With HSE06, we obtain for the (10-10) surface of CoNi2Ga6 (P-3m1) (13.8 Å film) (remark: doubtful: it includes the strain energy of another functional's geometry) an E_surf of 1.48 J/m2.

Calculations on Sr2PdIn2Sn4 (101) (#139) (11.4 Å slab) with HSE06 (remark: doubtful: it includes the strain energy of another functional's geometry) yield an E_surf of 0.52 J/m2.

With HSEsol+SOC, we obtain for LaBiO2Se (010) (#11) (4.1 Å slab) (remark: doubtful: it includes the strain energy of another functional's geometry) an E_surf of 0.51 J/m2.

Calculations on InNiO3 (001) (#62) (10.2 Å slab) with MACE-MPA-0 (machine-learned potential) yield an E_surf of 1.31 J/m2.